Computed values

Formula & Symmetry & Case & Method & Remark & Result \\
\hline
AuSi$_{2}$SrZn(100) slab & No. 119 & 8.5 Å film & rev-vdW-DF2 & doubtful: it includes the strain energy of another functional's geometry & surface energy σ 1.05 J/m² \\
Ag$_{2}$Se$_{4}$Te & No. 55 & - & r²SCAN+SOC & - & density of states N(E) averaged over approximately E$_{F}$ ± 0.4 eV 0.414 states/eV per atom \\